Nb2GaC (R3m) by DFT (PBEsol) -> N(E) within ~0.2 eV of EF 0.387 states/eV per atom, mean Fermi speed 4.826 10⁵ m/s, G_VRH 119.9 GPa, Hill Young's modulus EH 297.9 GPa, stiffness matrix element C11 347.2 GPa, stiffness matrix element C12 96.07 GPa